Computed values

When one HF molecule in a-SiOCN containing 11 at.% H (Si40O40N18C10H14 cell) (diffusion bottleneck in a single cell, its center 2.55 Å from the closest atom of the guest-free glass, closest contact d(H–O) = 2.33 Å) is calculated with transition-state theory on r²SCAN+rVV10 (remark: not checked against measurements; the glass is a bond-switching model; may hold only below about 10^0 Pa; for the intact gas, which may also react with the glass; uncertain by an order of magnitude or more; a real film may be far more permeable), the decadic logarithm of the gas permeability coefficient in mol·m⁻¹·s⁻¹·Pa⁻¹ for that cell at infinite dilution and 25 °C is -7.7.
When one CO2 molecule in amorphous SiBCN with 8% H (modelled as Si28B24N54C8H10) (at one cell's bottleneck, in a ring of 7 Si, 4 B, 1 C and 10 N atoms, centred 2.17 Å from the nearest atom of the undisturbed glass, closest contact O to H 2.05 Å) is calculated with transition-state theory on r²SCAN+rVV10 (remark: not checked against measurements; the glass is a bond-switching model; may hold only below about 10^3 Pa; for the intact gas, which may also react with the glass; uncertain by an order of magnitude or more; a real film may be far more permeable), the decadic logarithm of the gas permeability coefficient in mol·m⁻¹·s⁻¹·Pa⁻¹ for that cell at infinite dilution and 25 °C is -30.3.
When one He atom in Si32C16O48H32 model of organosilicate glass (SiCOH) in which one bridge in four is CH2 is calculated with transition-state theory on PBE0-D3(BJ) on r²SCAN+rVV10 geometries (remark: not checked against measurements; the glass is a bond-switching model; uncertain by an order of magnitude or more; a real film may be far more permeable), the log10 permeability in mol/(m s Pa) at 25 °C (dilute-gas limit, median of 5 cells) is -16.2, the log10 permeability in mol/(m s Pa) at 200 °C (dilute-gas limit, median of 5 cells) is -14.8 and the log10 permeability in mol/(m s Pa) at 400 °C (dilute-gas limit, median of 5 cells) is -14.1.
When one HCl molecule in a-C:H with 36 at.% H (modeled as C96H54) (bottleneck of one simulation cell, 24-membered C ring, centred 1.65 Å from the closest atom of the pristine glass, closest contact H···C 1.62 Å) is calculated with transition-state theory on r²SCAN+rVV10 (remark: not checked against measurements; the glass is a bond-switching model; may hold only below about 10^4 Pa; for the intact gas, which may also react with the glass; a lower path may be missing; uncertain by an order of magnitude or more; a real film may be far more permeable), the decadic logarithm of the gas permeability coefficient in mol·m⁻¹·s⁻¹·Pa⁻¹ for that cell at infinite dilution and 25 °C is -44.6.